Computed values

According to r2SCAN+rVV10, the reaction P=O + HF → P(F)-OH of one molecule with one P=O bond in phosphorus-doped oxide (PSG) with 1 P per 8 Si (Si32P4O74 cell) (at one 1.46 Å bond picked for a low transition state, with the attacked P bonded to 4 O, and the double bond's O to 1 P) (remark: the glass is a bond-switching model; the highest of 2 saddles) has a calculated Eg(Γ) at the transition state of 5.25 eV.

At the PBE0-D3(BJ) on r2SCAN+rVV10 geometries level, the reaction Si-N + CH3OH → Si-OCH3 + H-N of one molecule with one Si-N bond in hydrogenated amorphous SiCN with 39 atomic percent hydrogen (simulated as Si36N22C28H54) (at one 1.79 Å bond picked for a low product, with the attacked Si bonded to 4 N, and the leaving N to 3 Si at angles of 112° and 127° to the bond) (remark: the glass is a bond-switching model) shows a calculated zone-centre energy gap of the cell prior to the molecule's arrival of 5.46 eV, a calculated band gap Eg of the simulation cell (Γ point, pre-reactive complex) of 5.49 eV, a calculated Eg(Γ) at the transition state of 5.45 eV and a calculated zone-center band gap of the reacted supercell of 5.52 eV.

According to PBE0-D3(BJ) on r2SCAN+rVV10 geometries, the reaction Si-CH3 + HCl → Si-Cl + CH4 of one molecule with one Si-CH3 bond in porous organosilicate glass (SiCOH) with two methyl groups to three Si (modelled as Si27C18O45H54) (at one 1.83 Å bond picked as typical, with the attacked Si bonded to 3 O and 1 C, and the leaving C to 3 H and 1 Si at angles of 110°, 111° and 111° to the bond) (remark: the glass is a bond-switching model) has a calculated zone-centre energy gap of the cell prior to the molecule's arrival of 7.77 eV, a calculated band gap Eg of the simulation cell (Γ point, pre-reactive complex) of 7.83 eV, a calculated Eg(Γ) at the transition state of 6.34 eV and a calculated zone-center band gap of the reacted supercell of 7.72 eV.

According to PBE0-D3(BJ) on r2SCAN+rVV10 geometries, the reaction Si-O + H2 → Si-H + H-O of one molecule with one Si-O bond in Si2N2O glass (at one 1.68 Å bond picked for a low product, with the attacked Si bonded to 3 O and 1 N, and the leaving O to 2 Si at an angle of 89° to the bond) (remark: a learned potential made the glass) has a calculated zone-centre energy gap of the cell prior to the molecule's arrival of 4.96 eV, a calculated band gap Eg of the simulation cell (Γ point, pre-reactive complex) of 5.01 eV, a calculated Eg(Γ) at the transition state of 5.00 eV and a calculated zone-center band gap of the reacted supercell of 4.99 eV.

At the PBE0-D3(BJ) on r2SCAN+rVV10 geometries level, the reaction Si-C + NH3 → Si-NH2 + H-C of one molecule with one Si-C bond in amorphous hydrogenated silicon carbide (a-SiC:H) containing 42 at.% hydrogen (Si40C44H60 model) (at one 1.92 Å bond picked for a low transition state, with the attacked Si bonded to 1 H and 3 C, and the leaving C to 4 Si at angles of 82°, 110° and 130° to the bond) (remark: the glass is a bond-switching model) shows a calculated zone-centre energy gap of the cell prior to the molecule's arrival of 4.47 eV.